- hexagonal PtGe [P6_3/mmc, no. 194]: r²SCAN (ρλ)_max (worst transport axis) 11.6 ×10⁻¹⁶ Ω m²
- Sc2TlP [R-3m]: r²SCAN (ρλ)_max (worst transport axis) 23.3 ×10⁻¹⁶ Ω m²